Calculated properties

[rev-vdW-DF2] a 3-atom Cu cluster on Si(111), with one CH3 on each top Si atom, lowest form found, unreacted with the surface (remark: the same calculation in r2SCAN+rVV10 missed its lab check; may include a change of the surface itself): excess energy per atom relative to the bulk metal = 2.16 eV, energy released per atom on forming the adsorbed cluster from free gas-phase atoms (positive if exothermic) = 1.44 eV
[PBEsol] Au_5 cluster on the clean Ti-terminated TiN(111) surface, lowest-energy structure found, unreacted with the surface (remark: the same calculation in r2SCAN+rVV10 missed its lab check; includes a change of the slab's own moment; the slab's magnetism may be an artefact): excess energy per atom relative to the bulk metal = -0.88 eV, energy released per atom on forming the adsorbed cluster from free gas-phase atoms (positive if exothermic) = 4.61 eV, fragmentation energy into adsorbed clusters of 3 and 2 atoms = 0.14 eV